monoclinic Al12 Au1 Mg16 (Cm) by DFT-r2SCAN => bulk modulus K 56 GPa
orthorhombic Al5 Ir6 Ti1 (Immm) by DFT-r2SCAN => bulk modulus K 249 GPa
C6H12CaO12S2 (P-1) by r²SCAN+rVV10 => bulk modulus K 23 GPa
Ba2RuPtGa6 (R-3m) by DFT-r2SCAN => bulk modulus K 78 GPa
tetragonal Ga2 Ti3 Zn1 (P4/mmm) by DFT-r2SCAN => bulk modulus K 122 GPa
tetragonal As1 Sc1 Y1 (I4/mmm) by DFT-r2SCAN => bulk modulus K 80 GPa
tetragonal Al2 Au1 Y3 (P4/mmm) by DFT-r2SCAN => bulk modulus K 72 GPa
monoclinic Ge4 S6 Si1 (Cc) by r²SCAN+rVV10 => bulk modulus K 19 GPa
orthorhombic Ni1 Pd5 Zn6 (Cmmm) by DFT-r2SCAN => bulk modulus K 162 GPa
Ti2SbP (P63/mmc) by DFT-r2SCAN => bulk modulus K 121 GPa
orthorhombic Ni1 Pt1 Y2 (Amm2) by DFT-r2SCAN => bulk modulus K 95 GPa
rhombohedral P3 Y4 (R3̄m) by r²SCAN+rVV10 => bulk modulus K 70 GPa